The etch step F2(g) → F (on a further Ge and a further Ge) + F (on the site's neighbour Ge), with the surface's Ge-Ge parted (the first reaction of F2 near the Ge-Ge back bond of (*Ge)2(*GeF)GeF) on F/Ge(100)-(2×1) with F-Ge-Ge-F dimers (1.28 nm² cell) was studied in r2SCAN+rVV10, where its scissile F–F bond length in the transition-state geometry equals 1.44 angstrom.